## monoclinic Ba₂Al₂Te₅ (space group C2/c)
r2SCAN results
calculated smallest direct gap: 2.43 eV

## MgReN3 (space group Cmme)
HSE06 results
calculated smallest direct gap: 1.48 eV